HSE06 ΔSCF on r2SCAN+rVV10 geometries gives a surface Ga atom (bonded to H and 3 O; 1.9 Å below the adsorbate-free surface's top heavy atom) beside reacted trisilylamine (split into H8NSi3 (on O and Zn) and H (on Ga)) on bare amorphous InGaZnO4 (coverage 0.86 per nm²) (remark: its lab check passed, but had no case like this; one small patch, and a learned potential made the glass; its calibration, in a metal, may not carry over; other products may be lower) a core-level Ga 2p3/2 binding energy (from the vacuum level of the adsorbate-free surface, calibrated to one measured line) of 1123.05 eV.